DFT results

Hf2Cu3Ga [Fmmm], Ag-on-Cu substitution (site 1 of 2), with 16.7% silver; hybrid DFT (HSE06); average DOS within approximately ±0.4 eV of the Fermi level 0.544 states/eV per atom
CoCu [R3m], Ni-on-Co substitution (site 1 of 4), with 25% nickel; DFT (PBEsol); average DOS within approximately ±0.4 eV of the Fermi level 0.929 states/eV per atom; electron spin polarization in an energy window around EF -59.97 %; total magnetic moment per cell 5.272 μ_B; maximum site-projected spin moment 1.653 μ_B
ScHfMo4 [F-43m]; r2SCAN-L; average DOS within approximately ±0.4 eV of the Fermi level 0.838 states/eV per atom
Pd8Sn [I4/mmm]; optPBE-vdW; average DOS within approximately ±0.4 eV of the Fermi level 1.079 states/eV per atom
GaGeSb [R-3m], neutral antisite Ga on the Sb sublattice, 24-atom supercell; hybrid DFT (HSE06); average DOS within approximately ±0.4 eV of the Fermi level 0.176 states/eV per atom
FePt9Ga2 [P4/mmm], neutral antisite Ga on the Pt sublattice (site 3 of 4), 48-atom supercell; DFT (r2SCAN) (remark: not the ground state); average DOS within approximately ±0.4 eV of the Fermi level 0.544 states/eV per atom; electron spin polarization in an energy window around EF 1.49 %; total magnetic moment per cell 20.36 μ_B; maximum site-projected spin moment 3.653 μ_B
Ti3AlC [Cmcm], Si-on-C substitution, substitution level 1/6; r2SCAN+D3(BJ)-ATM; average DOS within approximately ±0.4 eV of the Fermi level 0.621 states/eV per atom
V4CP2N [P-3m1]; TM; average DOS within approximately ±0.4 eV of the Fermi level 0.623 states/eV per atom
Sr2AgGa4Ge3 [C222], As substituting for Ge (4-fold site), 1 in 9; DFT (r2SCAN); average DOS within approximately ±0.4 eV of the Fermi level 0.295 states/eV per atom
MoAl5 [P6322], Na-on-Al substitution (site 1 of 3), substitution level 1/40; DFT (r2SCAN); average DOS within approximately ±0.4 eV of the Fermi level 0.220 states/eV per atom
ZrTiCSe [P63mc], B substituting for C, 1 in 8; DFT (PBEsol); average DOS within approximately ±0.4 eV of the Fermi level 0.269 states/eV per atom
Fe3Pt4PdNi4 [Pm], neutral Fe vacancy (next to 5 Ni and 7 Pt), 24-atom cell; hybrid DFT (HSE06); average DOS within approximately ±0.4 eV of the Fermi level 0.267 states/eV per atom; electron spin polarization in an energy window around EF -17.16 %; total magnetic moment per cell 28.89 μ_B; maximum site-projected spin moment 3.677 μ_B